Task: estimate the DFT (r2SCAN) result for LiBaCl₃ (#221).
Answer: electron effective mass for density of states calculations 0.82 m_0, effective DOS Nc (T = 300 K) 1.9e+19 per cm³, energy difference between the first and second conduction bands 0.00 eV, valence-band hole effective mass 2.0 m_0, density-of-states mass md* for holes 7.2 m_0 and effective density of states at the valence band edge at 300 K 4.9e+20 per cm³

Q: What does DFT (r2SCAN) give for SrCa₂Cu₂Ge₂ (#166)?
A: The ρλ along the worst axis is 59.1 ×10⁻¹⁶ Ω m².

Q: What does r²SCAN+rVV10 give for Cs₃CaMg₂Cl₉ (#164)?
A: The Mg–Cl nearest-neighbor distance is 2.49 Å, the Ca–Cl nearest-neighbor distance is 2.69 Å and the Cs–Cl nearest-neighbor distance is 3.62 Å.

Q: What does DFT (r2SCAN) give for Y₂Ru₂Al (#15)?
A: The Drude plasma frequency is 2.74 eV, the r.m.s. Fermi speed is 3.03 ×10⁵ m/s, the ρ0 × λ is 21.0 ×10⁻¹⁶ Ω m², the smallest intraband plasma frequency is 2.45 eV, the Drude plasma energy (maximum over directions) is 2.94 eV and the ρλ along the most favorable axis is 18.5 ×10⁻¹⁶ Ω m².